We ran ωB97M-V//ωB97X-D3(BJ) on the gas-phase dissociation Sn(OH)(acac)⁺ → Sn(acac) + OH⁺ (acac: acetylacetonato) (remark: not checked against measurements) and found that its D(0 K) is 8.94 eV.